Formula, Space group, Functional, Remark, Surface-to-bulk band gap ratio (semilocal DFT) [%]
CdBeTe2, I-42d, derived from a search for surface states (r2SCAN+rVV10), may differ on a face or cut of like energy, 100